Calculated properties

crystal  space group  case  functional  result
Ca<sub>2</sub>IrB  R3m  -  mBEEF  density of states within about 0.2 eV of the Fermi level 0.536 states/eV per atom
CaPdAlSi<sub>2</sub>  I-4m2  biaxial ε<sub>∥</sub> = +2.4%, (100) plane  MS0  density of states within about 0.2 eV of the Fermi level 0.212 states/eV per atom; energy relative to the unstrained cell 12.96 meV/atom; mean in-plane stress, positive in tension 4.732 GPa
BaCo<sub>2</sub>Sb<sub>2</sub>  I4/mmm  -  TM  density of states within about 0.2 eV of the Fermi level 0.556 states/eV per atom; spin polarisation near the Fermi level 7.55 %; largest spin moment on one atom 0.914 μB
Hg<sub>3</sub>BeSe<sub>2</sub>Te<sub>2</sub>  R3m  -  BLYP  density of states within about 0.2 eV of the Fermi level 0.045 states/eV per atom
AuZn3  P63/mmc  on the lattice of PdZn3  r2SCAN  density of states within about 0.2 eV of the Fermi level 0.212 states/eV per atom
TiTaAl2  Cmmm  -  r2SCAN  density of states within about 0.2 eV of the Fermi level 0.548 states/eV per atom; mean Fermi velocity 4.866 10⁵ m/s; Drude plasma energy (mean over directions) 5.272 eV; resistivity times mean free path, ρλ (mean over directions) 10.12 10⁻¹⁶ Ω m²
Ti3MoC2N2  P4mm  -  optB86b-vdW  density of states within about 0.2 eV of the Fermi level 0.435 states/eV per atom
ZrWB<sub>4</sub>  Immm  -  PBEsol  density of states within about 0.2 eV of the Fermi level 0.274 states/eV per atom; shear modulus (Hill average) 218.6 GPa; Young's modulus (Hill average) 525.7 GPa; Poisson's ratio (Hill average) 0.203; longitudinal speed of sound in a polycrystal 7.849 km/s; transverse speed of sound in a polycrystal 4.792 km/s
ZrAuZn<sub>4</sub>  P6/mmm  biaxial ε<sub>∥</sub> = +0.8%, (11-20) plane  mBEEF  density of states within about 0.2 eV of the Fermi level 0.389 states/eV per atom
Pt3ZnGa2  P4/mmm  -  LDA  density of states within about 0.2 eV of the Fermi level 0.305 states/eV per atom
VIr  Cmcm  -  HSE06  density of states within about 0.2 eV of the Fermi level 0.141 states/eV per atom
W<sub>2</sub>MoSi  P4<sub>2</sub>/mmc  -  LAK  density of states within about 0.2 eV of the Fermi level 0.419 states/eV per atom
L10 PdCd  -  -  HSE03+SOC  density of states within about 0.2 eV of the Fermi level 0.247 states/eV per atom; mean Fermi velocity 11.38 10⁵ m/s
CaRhSiN  P4/nmm  -  PBEsol  density of states within about 0.2 eV of the Fermi level 0.157 states/eV per atom; shear modulus (Hill average) 60.50 GPa; Young's modulus (Hill average) 156.5 GPa; elastic constant C11 164.9 GPa; elastic constant C12 94.93 GPa; elastic constant C13 97.22 GPa
MgLu<sub>3</sub>C  Pm-3m  lattice parameters set to MgY<sub>3</sub>C values  r2SCAN-L  density of states within about 0.2 eV of the Fermi level 0.908 states/eV per atom
Cd<sub>4</sub>Pt<sub>2</sub>InAl  P-6m2  lattice parameters set to Mg<sub>4</sub>Pt<sub>2</sub>InAl values  r2SCAN+SOC  density of states within about 0.2 eV of the Fermi level 0.226 states/eV per atom